Calculated properties

hexagonal Pt1 Zn1 (P63/mmc, No. 194); LDA; ΔH_f: -0.10 eV atom⁻¹
anti-Ruddlesden-Popper Ca4Sb2O, (001) plane strained biaxially by -3%, remaining dimensions unchanged; GGA-PBEsol (remark: without LO-TO splitting); top zone-centre optical mode: 421 cm-1
rhombohedral As5 Lu4 Ni9 (R-3m, No. 166); GGA-PBE; unit cell dimension a: 5.226 Å; c: 34.23 Å
BaSnS2 (R-3m); GGA-PBEsol (remark: without LO-TO splitting); top zone-centre optical mode: 231 cm-1
TaMoSb2Cl2 (P-6m2); PBE+D3(BJ); ρ: 7.912 g/cc; avg. NN distance r_NN: 2.670 Å; unit cell dimension a: 3.175 Å; c: 14.21 Å; average Sb-site bond length (3 nearest neighbors): 2.789 Å
rhombohedral Al1 Bi1 O6 Sc2 (R3, No. 146); MACE-MPA-0+D3(BJ) (machine-learned potential); c44: 76.58 GPa; ν_VRH: 0.287; v_L (polycrystal): 6.477 km/s; v_t (polycrystal): 3.539 km/s; θ_D from the mean sound velocity: 518.7 K
Cu1 F2, two-dimensional (2D) nanosheet; HSE; largest on-site spin moment: 0.809 Bohr magnetons
tetragonal H2 Se1 Si1 (P4/mmm, No. 123); rev-vdW-DF2; calculated energy gap: 0.00 eV
Mg2Cd4Se3Te3 (P3m1), at 6 GPa; GGA-PBEsol; unit cell dimension a: 4.272 Å; c: 20.93 Å; ρ: 5.614 g/cc; avg. NN distance r_NN: 2.583 Å; minimum distance from Te to its nearest neighbors: 2.649 Å; maximum first-shell Te–neighbour separation r_max: 2.727 Å
monoclinic Lu1 Sc1 Se8 Ta2 (Cm, No. 8), under biaxial strain of +1.5% in the (010) plane; GGA-PBE; m_e*: 0.57 m0
tetragonal La3 Si2 (P4/mbm, No. 127); LDA; ΔH_f: -0.64 eV atom⁻¹
orthorhombic ordered PtSn0.5Si0.5 (Pmn21, No. 31); PET-OMAD-S (machine-learned potential); ΔH_f: -0.63 eV atom⁻¹
LaYO3 (P3m1), -1.2% biaxial strain in the (11-20) plane; GGA-PBE; calculated energy gap: 4.02 eV
monoclinic ordered AlP0.5As0.5 (Pm, No. 6); GFN1-xTB (tight binding); lowest zone-center optical phonon frequency (negative if imaginary): 51.77 cm-1
monoclinic ordered Ge0.5Si0.5O2 (P21, No. 4); AM05; m_e*: 0.63 m0
tetragonal C1 N3 Nb2 Ti2 (I4/mmm, No. 139); LDA; average volume per atom: 9.9 Å^3/atom